bare Si(100) in the p(2×2) buckled-dimer reconstruction, Cl atom (bonded to Ta, and to Si of the surface; one of 2 alike) of intact adsorbed TaCl5, at a coverage of 0.85/nm²; r2SCAN ΔSCF on r2SCAN+rVV10 geometries (remark: not checked against measurements; partly dissociated, with a bond stretched by over 18%; at best metastable, as a reacted form is lower); core-level Cl 2p3/2 binding-energy shift (relative to Cl bonded to Ta in gaseous TaCl5, a mean over 5 such atoms) -1.51 eV; initial-state part of the Cl 2p3/2 shift (relative to Cl bonded to Ta in gaseous TaCl5, a mean over 5 such atoms) 0.45 eV; final-state (screening) part of the Cl 2p3/2 shift (relative to Cl bonded to Ta in gaseous TaCl5, a mean over 5 such atoms) -1.96 eV
clean m-HfO<sub>2</sub>(001), Cl atom (bonded to Hf of the surface) of reacted Cl2 (split into Cl (on Hf) and Cl (on O)), at a coverage of 0.95/nm²; r2SCAN ΔSCF on r2SCAN+rVV10 geometries (remark: not checked against measurements; the surface is metastable, as it has a lower form; other products may be lower); core-level Cl 2p3/2 binding-energy shift (relative to Cl bonded to Cl in gaseous Cl2) -3.85 eV; initial-state part of the Cl 2p3/2 shift (relative to Cl bonded to Cl in gaseous Cl2) -1.89 eV; final-state (screening) part of the Cl 2p3/2 shift (relative to Cl bonded to Cl in gaseous Cl2) -1.96 eV